the Bethe-Salpeter equation for an X-ray absorption spectrum (on r2SCAN's bands) gives BeNH (space group No. 129) a Be K-edge XANES first-peak cross section (BSE) of 2.500 Mb.
the Bethe-Salpeter equation for an X-ray absorption spectrum (on r2SCAN's bands) predicts that Be(CN)$_{2}$ (space group No. 102) has a Be K-edge XANES first-peak cross section (BSE) of 3.800 Mb.